DFT results

- LuH2O2Cl in P2_1/m, (010) face, 6.9 Å slab: HSE06 hybrid DFT computed minimum direct band gap 5.954 eV
- AsP5, substitutional Sb impurity at the P site (Sb(P)) (site 2 of 5) in a sheet, site fraction 1/25: DFT (PBEsol) (remark: doubtful) VBM depth below vacuum 4.8 eV
- Ba2Pd6GaAl in R-3, (11-20) surface, 6.6 Å film: PET-OMat-S (machine-learned potential) surface energy 0.9 J/m²
- layered lithium niobite, substitutional Sc impurity at the Nb site (Sc(Nb)), site fraction 1/8: mBEEF (remark: doubtful: the moment doesn't fit the electron count, so bands are partly filled on this k-mesh) net spin magnetization integrated over the cell 1.004 Bohr magnetons, maximum local spin moment 0.179 Bohr magnetons
- clinopyroxene magnesium metagermanate in C2/c, substitutional Si impurity at the Ge site (Si(Ge)), site fraction 1/8: r2SCAN+D3(BJ) (remark: doubtful: the cell isn't fully relaxed) energy of substitution -3.5 eV
- Nb-Mo-Pt-Al compound Nb5Mo7Pt2Al2 in Pm, neutral Al vacancy defect (Vac(Al)) (next to 7 Mo and 5 Nb), 32 atoms per supercell, pure elements as reference: HSE06 hybrid DFT (remark: doubtful: it includes the strain energy of another functional's geometry) defect formation enthalpy ΔH_f 4.6 eV
- Cd5HgTe6 (cadmium mercury telluride) in R3, neutral Te vacancy defect (Vac(Te)) (site 3 of 4), 24 atoms/cell: r2SCAN meta-GGA average outward displacement of the defect's nearest neighbors -0.099 angstrom, largest displacement magnitude among host-lattice atoms 1.730 angstrom
- Pb4Sn2S3Se3 in P1, Ga substituting for Pb (site 4 of 4), 1 in 8: DFT (PBEsol) (remark: doubtful) energy of substitution 0.7 eV
- Li2CaAg2P2 (lithium calcium silver phosphide) in R-3m: DFT (PBEsol) electronic DOS in a window of about ±0.2 eV centered on the Fermi energy 0.130 states/eV per atom
- Sr2RuH6 (strontium ruthenium hydride) in Fm-3m, (110) face, 8.0 Å slab: HSE06 hybrid DFT separation of the film's two opposite outermost atomic planes 7.536 angstrom, smallest interatomic separation 1.713 angstrom
- ordered Cs0.5Na2.5Bi in P3m1: r2SCAN meta-GGA volume 37 A^3/atom
- GdFe2 in Fd-3m, neutral C interstitial, 24-atom cell: DFT (PBEsol) largest displacement magnitude among host-lattice atoms 0.448 angstrom